{"compound": "SrZn2InGa", "space_group": "I4mm, tetragonal", "method": "DFT (PBEsol)", "bulk modulus K [GPa]": 55}
{"compound": "B3PAsSb", "space_group": "Cm, monoclinic", "method": "PBEsol+D3(BJ)", "harmonic mean of the directional hole effective masses [mₑ]": 0.249}
{"compound": "Ti2Te2P", "space_group": "R-3m, rhombohedral", "system": "two-dimensional (2D) nanosheet, 1 monolayer", "method": "DFT-LDA", "remark": "doubtful: it includes the strain energy of another functional's geometry", "formation energy from the elements [eV per atom]": -0.93}
{"compound": "ZrSSe", "space_group": "P2/m, monoclinic", "system": "two-dimensional (2D) nanosheet, 1 monolayer", "method": "r2SCAN+rVV10", "harmonic mean of the directional hole effective masses [mₑ]": 0.213}
{"compound": "CaY2Ag6", "space_group": "P6/mmm, hexagonal", "method": "DFT (r2SCAN)", "cell length a [Å]": 8.198, "unit-cell parameter c [Å]": 3.440}
{"compound": "Mg2Zn3S3Te2", "space_group": "R3m, rhombohedral", "method": "MS1", "harmonic mean of the directional hole effective masses [mₑ]": 0.313}
{"compound": "CdMnBr4", "space_group": "R-3m, rhombohedral", "system": "Fe substituting for Mn, 1 of 4 replaced", "method": "rev-vdW-DF2", "total spin magnetic moment of the cell [μB]": 19, "maximum local spin moment [μB]": 4.406}
{"compound": "In7P4As2Sb", "space_group": "Imm2, orthorhombic", "system": "Mg substituting for In (site 6 of 7), 1 of 14 replaced", "method": "SCAN+rVV10", "remark": "doubtful: it includes the strain energy of another functional's geometry", "substitution energy [eV]": -0.13}
{"compound": "CaMgYZn", "space_group": "P4mm", "system": "(110) surface, 12.6 Å film", "method": "r2SCAN+SOC", "electron work function [eV]": 3.16}
{"compound": "Pd2NiAu(11-20)", "space_group": "R-3m, rhombohedral", "system": "9.6 Å slab", "method": "HISS", "remark": "doubtful: the cells may be in different spin or electronic states, so their differences needn't come from the stated change", "near-Fermi-level density of states (DOS, window half-width ≈ 0.2 eV) [states/eV per atom]": 0.272, "spin polarisation near the Fermi level [%]": -21.74, "maximum local spin moment [μB]": 1.516}
{"compound": "YRhAl5", "space_group": "P4/mmm, tetragonal", "system": "neutral Al vacancy (12-fold site), 56-atom simulation cell, with respect to the elemental phases", "method": "vdW-DF3-opt2", "remark": "doubtful: it includes the strain energy of another functional's geometry", "E_f [eV]": 2.13}
{"compound": "V5Ir(100)", "space_group": "Cmmm, orthorhombic", "system": "4.3 Å slab", "method": "r2SCAN+rVV10", "electron work function [eV]": 4.75}
{"compound": "MgLa2Zn", "space_group": "Fm-3m", "system": "(110) surface, 10.7 Å film", "method": "DFT (r2SCAN)", "near-Fermi-level density of states (DOS, window half-width ≈ 0.2 eV) [states/eV per atom]": 0.998}
{"compound": "Ta3W3Mo", "space_group": "R3m, rhombohedral", "method": "MACE-MPA-0 (machine-learned potential)", "min. optical phonon freq. at Γ (imag. as negative) [cm^-1]": 120.5}
{"compound": "ThNI", "system": "two-dimensional (2D) nanosheet", "method": "TASK", "calculated maximum gap around the Fermi energy [eV]": 3.798, "calculated energy separation between the highest filled and lowest empty states [eV]": 3.798}
{"compound": "Cu2CdI4", "space_group": "Fmm2, orthorhombic", "method": "DFT (r2SCAN)", "average volume per atom [Å³ per atom]": 33.3}